Calculated properties

SrMgB2O5 (P21/c, monoclinic), aluminum atom occupying a magnesium lattice site | r2SCAN with HSE06 band edges | zero phonon line (hole capture at charge -1): 4.99 eV | relaxation energy (hole capture at charge -1): 2.15 eV | mean phonon energy (hole capture at charge -1): 99 meV | lower bound on the Huang Rhys factor (hole capture at charge -1): 21.8 | classical barrier to nonradiative capture (hole capture at charge -1): 0.94 eV | emission peak if radiative (hole capture at charge -1): 2.84 eV
bixbyite In2O3 (Ia-3, cubic), titanium atom occupying an indium lattice site complexed with a nitrogen atom occupying an oxygen lattice site | HSE | net spin moment (charge +3): 1 μB | net spin moment (charge +2): 0 μB | net spin moment (charge 0): 0 μB